{"compound": "ordered Cd0.5Zn0.5S0.5Se0.5", "space_group": "No. 25", "system": "under biaxial strain of +2.4% in the (001) plane", "method": "DFT-r2SCAN", "volume [A^3/atom]": 24.3}
{"compound": "Cs2NaRhCl6", "space_group": "No. 225", "method": "DFT-PBEsol", "compression modulus [GPa]": 24}